DFT results

## amorphous InGaZnO4 (cooled at 3 K/ps), O atom (bonded to 1 In and 2 Ga; to 2 In and 2 Ga without the defect; 3.35 Å from the defect) at an O vacancy (charge +2; the missing O was bonded to 3 Ga; nearest metals Ga at 1.7 Å, Ga at 2.1 Å, Ga at 2.7 Å, Ga at 2.7 Å and In at 3.3 Å)
r²SCAN results
remark: such values missed their lab check; a learned potential made the glass; includes a lasting rearrangement of the glass
oxygen-17 quadrupolar coupling C_Q: 3.45 MHz
quadrupolar asymmetry parameter η$_{Q}$: 0.25

## α-quartz SiO2 [P3221], Al on Si's site next to C on Si's site, charge +1, spin 1, about C1 symmetry, nucleus: Si with 4 O at 1.60 to 1.66 Å, 1.66 Å from the atom with the most spin
DD-PBE0 on HSE06 geometries results
remark: the isotropic part lacks core polarization
A$_{iso}$(²⁹Si): 19.5 MHz
²⁹Si dipolar hyperfine coupling T (A∥ = a$_{iso}$ + 2T): -0.33 MHz

## free-standing HfO$_{2}$ slab (parent phase: polar orthorhombic Pca21, orientation: (010), cation layers: 8), polar along c, both faces bare
r²SCAN+rVV10 results
remark: not checked against measurements
mean cation q$_{Bader}$ (cation layer 1 from the surface, two-face average): 2.57 e
mean cation q$_{Bader}$ (cation layer 2 from the surface, two-face average): 2.65 e
mean cation q$_{Bader}$ (cation layer 3 from the surface, two-face average): 2.66 e
mean cation q$_{Bader}$ (cation layer 4 from the surface, two-face average): 2.66 e

## nitrogen adatom on a clean ruthenium (0001) surface, adsorbate loading of 0.99 per nm²
rev-vdW-DF2 results
minimum N-Ru distance between adsorbate N and surface Ru: 1.92 Å